formula  symmetry  case  method  remark  result
ZrCl4 on alpha-cristobalite SiO2(101) bearing 4.9 surface Si-H bonds per nm²  -  coverage 0.61 per nm², intact  ωB97M-V//r2SCAN+rVV10  not checked against measurements  adsorption energy (negative if bound) -0.48 eV
outward diffusion of F at the Nb(110) surface  -  1.6 F atoms/nm², from its most stable site up to 2.15 Å deep to that on the surface  r2SCAN+rVV10 on rescaled rev-vdW-DF2 geometries  not checked against measurements  overall activation energy (no ZPE) 0.32 eV
CH3C(CH3)CH3 adsorbed on (112)-oriented, Si-terminated tetragonal WSi2 after prior adsorption of 7.2 N atoms/nm²  -  1.24 nm² cell  r2SCAN+rVV10//rev-vdW-DF2  the same calculation in rev-vdW-DF2 missed its lab check on clean surfaces; the surface itself rearranges  formation energy with CH4(g) and H2(g) as reference states 1.39 eV; ΔE_ads relative to the clean surface (positive = weaker adsorption) -0.03 eV
gaseous SnHBr2  -  name: dibromohydridotin  binary-encounter-Bethe (BEB) theory on G0W0 levels//ωB97X-D3(BJ)  not checked against measurements  70 eV total electron ionisation (EI) cross-section 13.2 Å²; 100 eV total electron ionisation (EI) cross-section 12.1 Å²; 200 eV total electron ionisation (EI) cross-section 8.82 Å²; 500 eV total electron ionisation (EI) cross-section 4.84 Å²; 1000 eV total electron ionisation (EI) cross-section 2.85 Å²
β-Si3N4(0001) slab terminated by 6.0 NH2 and 6.0 NH per square nanometer of surface  -  C atom (in a molecule with no bond to the surface; bonded to 2 H and 2 C) of intact adsorbed Si(nPr)(OMe)3, coverage 0.67 per nm²  r2SCAN+rVV10  -  length of the C–H bond 1.10 angstrom; shortest C–C bond length 1.52 angstrom; maximum C–C bond length 1.53 angstrom; height h above the top non-H atom of the adsorbate-free slab 3.2 angstrom
rock salt Zn0.67Mg0.33O with Al on 4.17% of the cation sites and compensating vacancies on 2.08% of the cation sites  -  stress-free, one quasi-random Zn29Mg16Al2O48 cell  r2SCAN  not checked against measurements  unit-cell parameter a 4.234 angstrom
metallic silver (Ag)  Fm-3m  As substituting for Ag at the (111) coherent twin boundary, relative to its site in the bulk  RPBE on rescaled r2SCAN geometries (VASP)  not checked against measurements  site energy at 0.0 Å from the fault center (hexagonal stacking) -0.013 eV; segregation energy in a cubic-stacked layer 2.4 Å from the fault centre -0.006 eV
corundum (aluminum(III) oxide)  -  Cl-Zr pair (Cl_O–Zr_Al), in its lowest form at each charge  HSE06  the supercell may bias an open shell's anisotropy; not checked against measurements  change in defect formation energy at -1.5% volumetric strain under hydrostatic deformation, charge state +1, Fermi level at the VBM 543 meV; change in defect formation energy at +1.5% volumetric strain under hydrostatic deformation, charge state +1, Fermi level at the VBM -530 meV; ΔE_form (-2% biaxial strain, (001) plane, q = +1, E_F at VBM) 1326 meV; ΔE_form (+2% biaxial strain, (001) plane, q = +1, E_F at VBM) -1063 meV; formation energy at -1% strain under [100] uniaxial stress relative to the unstrained crystal, charge state +1, energetically most favourable orientation, Fermi level at the valence band maximum 210 meV; formation energy at +1% strain under [100] uniaxial stress relative to the unstrained crystal, charge state +1, energetically most favourable orientation, Fermi level at the valence band maximum -216 meV
F-transfer step from adsorbed SiF3CH3 to the Pt(111) surface, SiF3CH3* → SiF2CH3* + F*  -  -  harmonic transition-state theory on RPBE//rev-vdW-DF2  -  log10 of the reverse rate constant in s⁻¹ at 300 °C, per site at unit coverages 10.4; log10 of the reactive sticking probability at 300 °C -19.6
amorphous HfO2 on amorphous SiO2  -  added O atom (bonded to 1 O at 1.45 Å and 3 Hf at 2.19 to 2.42 Å; 3.4 Å into the amorphous HfO2 from the interface) at interstitial O (charge 0; 3.4 Å into the amorphous HfO2 from the interface) in a stack  HSE06  one small model of the interface  ground-state O partial charge from intrinsic atomic orbitals -0.40 e
monoclinic HfO2 with a fluorinated (001) face carrying bridging fluorine at an areal density of 7.6 nm⁻²  -  F atom (in ClF2; bonded to Cl; F-Cl 1.71 Å) of reacted ClF3 (split into ClF2 (on O) and F (on Hf)), coverage 0.95 per nm²  HSE06 ΔSCF on r2SCAN+rVV10 geometries  not checked against measurements; one of several forms of this termination; the surface is metastable, as it has a lower form; other products may be lower  F 1s binding energy shift with respect to the mean F bonded to Cl in the free ClF3 molecule (3 atoms) -2.74 eV
rutile TiO2/ZrO2 (100) superlattice  -  7 and 1 cation planes in turn, stress-free, space group P2, the ideal rutile cell's axes  r2SCAN+rVV10  not checked against measurements; the rutile cell can't hold a distortion that may lower it; functionals disagree on whether it's polar; the cell is polar, so this may be a frozen ferroelectric's response; undoped rutile TiO2 comes out much too soft  ionic polarization calculated from formal charges 3.6 μC/cm²
reaction RuCp2* → Ru(cyclo[CCHCHCHCH])(Cp)* + H* on Al/Ru-terminated RuAl(110)  -  -  harmonic transition-state theory on optB88-vdW//rev-vdW-DF2  the same calculation in rev-vdW-DF2 missed its lab check on barriers; an adsorbate's ring lies on the surface, and has nearly left its metal  log10 of the reverse rate constant in s⁻¹ at 300 °C, per site at unit coverages -6.1
diffusion of the interstitial B along the coincidence interface of tetragonal MoSi2(110) with Ta-terminated WC-type TaN(0001)  -  matched at 4:9 surface cells, rotated by 0.1°, TaN strained by 2.8% and 2.5%  r2SCAN  this method missed its lab check; an idealized interface  segregation energy relative to the same defect in bulk MoSi2 (negative = favourable) -1.84 eV
4H-carborundum  -  Nb substitutional on Si, 4H polytype, charge 0, spin 1/2, on the quasi-cubic site of Si, about C1 symmetry, nucleus: Nb with 4 C at 2.02 to 2.12 Å, part of the defect and with the most spin  r2SCAN on HSE06 geometries  not checked against measurements; not fully relaxed  ⁹³Nb quadrupolar coupling constant (C_Q) -50.1 MHz
atomic H on mixed-terminated (Co/Si) CoSi(100) pre-dosed with 15.4 H per nm²  -  1.17 nm² cell  r2SCAN+rVV10//rev-vdW-DF2  the same calculation in rev-vdW-DF2 missed its lab check on clean surfaces; the slab's lower magnetic state isn't used  reaction energy of formation from gaseous H2 -0.05 eV; ΔE_ads relative to the clean surface (positive = weaker adsorption) 0.24 eV